{"formula": "gas-phase oxidative insertion of Cu(acac) into H₂ to give CuH₂(acac)", "case": "acac: acetylacetonate", "xc": "PW6B95-D3(BJ)//ωB97X-D3(BJ)", "remark": "the same calculation in ωB97M-V missed its lab check on transition metals' reaction enthalpies; a species has a lower, rearranged form; a species is a high-lying triplet, not what would really form", "reaction enthalpy at 298 K [kJ/mol]": 244.3}
{"formula": "bare ruthenium (0001) substrate", "case": "band of the antisymmetric Ru-O stretch of O bonded to C and three Ru (mixed with the skeletal bend at Ru bonded to O and 9 Ru; 2 modes per cell) at the reacting site before the step OMe* + H* → MeOH (earlier: MeOH dissociates at a bond to H), 1.0 nm² surface cell", "xc": "r²SCAN+rVV10", "mean length of the stretching bonds [Å]": 2.147, "Cartesian force constant between the bond's two atoms (along the bond) [eV/Å²]": 5.2, "share of the named motion in the band [%]": 66}
{"formula": "gaseous HfCp2Me2⁺", "case": "doublet, cation of: bis(cyclopentadienyl)dimethylhafnium", "xc": "ωB97X-D3(BJ)", "Hirshfeld charge on the Hf atom [e]": 0.59, "Hirshfeld charge on each cyclopentadienyl ligand [e]": 0.16, "least positive Hirshfeld charge on one methyl ligand [e]": -0.18, "most positive Hirshfeld charge on one methyl ligand [e]": 0.26, "Hirshfeld spin population on the Hf atom": 0.14, "lowest Hirshfeld spin population on one cyclopentadienyl ligand": 0.01}
{"formula": "asymmetric (5̄ 3̄ 4)/(3̄ 2 1) grain boundary (misorientation 31°) in θ-CuAl₂ decorated with C interstitials", "case": "site 13 of 95, sorted from most to least stable with an ML potential, 0.91 solute atoms nm⁻²", "xc": "PBEsol", "remark": "not checked against measurements", "segregation energy from its most stable site in bulk CuAl2 (negative if bound) [eV]": -0.08}